Computed values

At the PBEsol ΔSCF on HSE06 geometries level, a Si atom (bonded to 4 Si at 2.34 to 2.35 Å; 2.6 Å from the defect's centre; 8.7 Å into the Si from the interface) at interstitial H (charge -1; 8.4 Å into the Si from the interface) in a stack of SiO2 on Si(110) (remark: atoms' shifts narrowly missed their lab check; one small model of the interface; the frozen core made Si's shifts 12% too large in test molecules) shows a defect-induced shift in the Si 2p binding energy of the same atom of -0.46 eV, a Si 2p core-level shift in the initial-state approximation, with respect to the same atom in the absence of the defect of -0.43 eV and a contribution of final-state screening to the silicon 2p XPS shift compared with the same atom without the defect of -0.03 eV. At the PBEsol ΔSCF on HSE06 geometries level, a Si atom (bonded to 2 O at 1.65 to 1.69 Å, 1 N at 1.76 Å and 1 C at 1.90 Å; 1.9 Å from the defect's centre; 2.1 Å into the amorphous SiO2 from the interface at the Si face (0001) of 4H-SiC) at an O vacancy (charge +1; spin moment 1 μB; 2.0 Å into the amorphous SiO2 from the interface at the Si face (0001) of 4H-SiC) in a stack of nitrided SiO₂ film on the polar 4H-SiC surfaces (remark: atoms' shifts narrowly missed their lab check; one small model of the interface; the mean of any spin-split line; atoms move off their sites; the carrier is trapped on other atoms nearby; the frozen core made Si's shifts 12% too large in test molecules) shows a defect-induced shift in the Si 2p binding energy of the same atom of -0.43 eV.